CuMnPt3 (space group Cmcm) was studied in r²SCAN (remark: not the ground state), where its magnetization M equals 0.90 Bohr magnetons per atom.
A (110) slab of N2ScZr (space group P4/mmm) (film 4.5 angstroms in thickness) was studied in HSE, where its electronic density of states near the Fermi level (within about 0.2 eV) equals 0.279 states/eV per atom.
A (101) slab of t-hafnium oxide (film 8.8 angstroms in thickness) was studied in LDA, where its calculated minimum direct band gap equals 4.225 eV. As measured, bulk HfO2 (phase not stated) has a smallest direct gap of 5.9 eV.
A neutral Se vacancy (VSe) in a sheet of Nb3Se2 (supercell of 45 atoms) was studied in mBEEF, where its WF equals 4.21 eV.